First-principles data

r2SCAN+rVV10 predicts that a free-standing (001) slab of monoclinic (P21/c) Hf0.5Zr0.5O2 with 6 cation layers (alternating Hf and Zr planes, 2 O per surface per 27 Å² cell replaced by 2 F each) (remark: not checked against measurements) has a γ_surf (mean of both faces, relative to the crystal and free HF and H2O at 0 K) of -0.96 J/m², an E_rel w.r.t. bulk monoclinic P21/c, HF(g) and H2O(g) at 0 K of -264.4 meV per cation, a parent bulk phase energy with the monoclinic (P21/c) bulk set to zero of 0.4 meV per cation, a total-energy change per oxygen atom of the bare film replaced by 2 F, with uptake of HF and release of H2O (exothermic if negative) of -2.392 eV, a magnitude of the vacuum potential step across the slab of 0.02 eV and a Δ(E_vac − E_VBM) relative to the bare film (bulk VBM, mean of the two faces) of 1.74 eV.

optB88-vdW//rev-vdW-DF2 predicts that the (100) surface of TiSi (Pnma) (outer planes as cut: Si/Si/Ti/Ti at depths of 0.0/0.6/1.4/2.4 Å, axes: 6.5 × 3.6 × 5.0 Å) (remark: not checked against measurements) has a γ_surf (at mid-range chemical potentials) of 2.04 J/m².

rev-vdW-DF2 predicts that the (110) CuAl surface (C2/m) (outer planes as cut: Cu/Al/Cu/Cu at depths of 0.0/0.4/0.6/1.0 Å, axes: 12.1 × 4.1 × 6.9 Å) (remark: not checked against measurements) has a γ_surf (at mid-range chemical potentials) of 1.72 J/m², a γ_surf (Al-poor limit) of 1.66 J/m² and a γ_surf (Al-rich limit) of 1.79 J/m².

LDA on r2SCAN+rVV10 geometries predicts that a freestanding anatase (I41/amd) TiO2 (001) slab with 4 cation layers (nothing adsorbed on either face) (remark: not checked against measurements) has a γ_surf (mean of both faces) of 1.33 J/m² and a magnitude of the vacuum potential step across the slab of 0.00 eV.

r2SCAN+rVV10 gives a free-standing (010) film of 4 cation layers cut from polar orthorhombic (Pca21) HfO2 (polar axis c, in-plane lattice relaxed, with areas as cut, bare) (remark: not checked against measurements) a γ_surf (mean of both faces) of 2.29 J/m², an E − E(bulk monoclinic P21/c) of 983.6 meV per cation, a parent bulk phase energy with the monoclinic (P21/c) bulk set to zero of 44.8 meV per cation and a magnitude of the vacuum potential step across the slab of 0.00 eV.

one-shot HSE06 on r2SCAN+rVV10 orbitals and geometries gives a free-standing (001) film of 6 cation layers cut from monoclinic (P21/c) ZrO2 (with 1 NH3 taken up on each face per 27 Å² cell) (remark: not checked against measurements) a γ_surf (mean of both faces, relative to the crystal and free NH3 at 0 K) of 0.78 J/m², an excess energy over the bulk monoclinic (P21/c) polymorph and free NH3 molecules at 0 K of 218.5 meV per cation and a ΔE per adsorbed NH3 with respect to the clean film (negative when adsorption is favored) of -1.162 eV.

rev-vdW-DF2 gives the (111) Rh2Si surface (Pnma) (outer planes as cut: Rh/Rh/Si/Si at depths of 0.0/0.2/0.3/0.5 Å, axes: 5.5 × 3.9 × 7.4 Å) (remark: not checked against measurements) a γ_surf (at mid-range chemical potentials) of 2.56 J/m², a γ_surf (Si-poor limit) of 2.49 J/m² and a γ_surf (Si-rich limit) of 2.63 J/m².

optB88-vdW//rev-vdW-DF2 predicts that the (10-11) face of VSi2 (vanadium disilicide) (P6_222) (outer planes as cut: VSi/V/VSi/Si at depths of 0.0/0.6/1.1/1.7 Å) (remark: not checked against measurements) has a γ_surf (at mid-range chemical potentials) of 2.60 J/m².

r2SCAN+rVV10//rev-vdW-DF2 gives the (101) face of VAl3 (vanadium trialuminide) (I4/mmm) (outer planes as cut: Al/Al/V/Al at depths of 0.0/0.9/1.7/2.6 Å, axes: 3.8 × 3.8 × 8.3 Å) (remark: not checked against measurements) a γ_surf (at mid-range chemical potentials) of 2.13 J/m².

RPBE//rev-vdW-DF2 gives the (001) face of Pt2Si (diplatinum silicide) (I4/mmm) (outer planes as cut: Pt2/Si/Pt2/Si at depths of 0.0/1.5/3.0/4.5 Å, axes: 4.0 × 4.0 × 6.0 Å) (remark: not checked against measurements) a γ_surf (at mid-range chemical potentials) of 1.50 J/m².

optB88-vdW//rev-vdW-DF2 predicts that the (211) face of Al3Ta (tantalum trialuminide) (I4/mmm) (outer planes as cut: Ta/Al/Al/Al at depths of 0.0/0.4/0.8/1.3 Å, axes: 3.8 × 3.8 × 8.6 Å) (remark: not checked against measurements) has a γ_surf (at mid-range chemical potentials) of 2.58 J/m².

PBEsol on r2SCAN+rVV10 geometries gives an unsupported (0001) slab of corundum-type α-Al2O3 (space group R-3c) containing 8 cation layers (indices defined for lattice constants 4.8, 4.8, 13.0 Å, nothing adsorbed) (remark: not checked against measurements) a γ_surf (mean of both faces) of 1.85 J/m², an energy relative to the bulk α (corundum, R-3c) phase of 282.4 meV per cation and a magnitude of the vacuum potential step across the slab of 0.00 eV.

one-shot HSE06 on r2SCAN+rVV10 orbitals and geometries predicts that a free-standing (110) film of 10 cation layers cut from rock salt (Fm-3m) MgO (2×2 cell, with 1 × (3 O replaced by 2 N) on each face per 50 Å² cell) (remark: not checked against measurements) has a γ_surf (mean of both faces, relative to the crystal and free NH3 and H2O at 0 K) of 4.82 J/m², an energy relative to the bulk rock salt (Fm-3m) phase and free NH3 and H2O at 0 K of 745.1 meV per cation, a ΔE_rxn for the bare film reacting with NH3 to release H2O, per 3 O exchanged for 2 N (negative = exothermic) of 7.443 eV and a Δ(E_vac − E_VBM) relative to the bare film (bulk VBM, mean of the two faces) of -0.13 eV.

r2SCAN+rVV10//rev-vdW-DF2 predicts that the (113) surface of TiSi2 (Fddd) (outer planes as cut: Si/Ti/Ti/Si at depths of 0.0/0.2/0.8/1.0 Å, axes: 4.8 × 8.3 × 8.5 Å) (remark: not checked against measurements; the surface reconstructs far from this termination) has a γ_surf (at mid-range chemical potentials) of 2.59 J/m².

one-shot HSE06 on r2SCAN+rVV10 orbitals and geometries predicts that an unsupported slab model of β-Ga2O3(001) built from 6 cation layers of the C2/m crystal (indexed on a 12.2 × 3.0 × 5.8 Å cell, 2×1 cell, with 2 × (O replaced by NH) on each face per 37 Å² cell) (remark: not checked against measurements) has a γ_surf (mean of both faces, relative to the crystal and free NH3 and H2O at 0 K) of 1.68 J/m², an energy relative to the bulk β (C2/m) phase and free NH3 and H2O at 0 K of 324.6 meV per cation and a reaction energy relative to the bare film per O replaced by NH, with NH3 consumed and H2O released (negative if favorable) of 0.265 eV.

r2SCAN+rVV10 on rescaled PBEsol geometries predicts that the (223) face of Al3Sc (scandium trialuminide) (L12 structure, unreconstructed, vicinal to (111), lowest-energy edge termination in PBEsol at midway chemical potentials, whose least coordinated atom is Sc with 7 neighbours, with 0.33 more Sc atoms per period than the crystal and its terraces would have) (remark: not checked against measurements) has a γ_surf (chemical potentials midway between the pure elements' limits) of 1.61 J/m².

PBEsol on r2SCAN+rVV10 geometries gives a freestanding GaN thin film with (110) surfaces and 16 cation layers derived from the Fm-3m rocksalt structure (nothing adsorbed on either face) (remark: not checked against measurements) a γ_surf (mean of both faces) of 0.65 J/m², a ΔE vs. bulk WZ (P63mc) of 937.0 meV per cation, an energy of the crystal that it was cut from relative to the bulk wurtzite (P63mc) phase of 873.2 meV per cation and a magnitude of the vacuum potential step across the slab of 0.00 eV.

LDA on r2SCAN+rVV10 geometries gives an isolated slab of 4 cation layers cleaved from bulk rutile GeO2 (P42/mnm) along the (110) plane (5 adsorbed H2O per face in a 2×1 cell (36 Å²)) (remark: the same calculation in r2SCAN+rVV10 missed its lab check) a γ_surf (mean of both faces, relative to the crystal and free H2O at 0 K) of -1.70 J/m² and a ΔE per adsorbed H2O with respect to the clean film (negative when adsorption is favored) of -1.332 eV.

rev-vdW-DF2 predicts that the (10-12) face of NbSi2 (niobium disilicide) (P6_422) (outer planes as cut: Si/Si2/Si/NbSi at depths of 0.0/0.5/0.9/1.3 Å) (remark: not checked against measurements) has a γ_surf (at mid-range chemical potentials) of 2.21 J/m², a γ_surf (Si-poor limit) of 2.32 J/m² and a γ_surf (Si-rich limit) of 2.09 J/m².

r2SCAN+rVV10//rev-vdW-DF2 predicts that the (211) face of CuAl2 (copper dialuminide) (I4/mcm) (outer planes as cut: Cu/Cu/Al/Al at depths of 0.0/1.2/1.4/1.7 Å, axes: 6.0 × 6.0 × 4.9 Å) (remark: not checked against measurements; in this method the crystal is unstable against its neighbouring phases) has a γ_surf (at mid-range chemical potentials) of 1.88 J/m².

r2SCAN+rVV10//rev-vdW-DF2 predicts that the (213) face of Al3Ti (titanium trialuminide) (I4/mmm) (outer planes as cut: Al/Al/Al/Ti at depths of 0.0/0.4/0.7/1.1 Å, axes: 3.8 × 3.8 × 8.6 Å) (remark: not checked against measurements) has a γ_surf (at mid-range chemical potentials) of 1.93 J/m².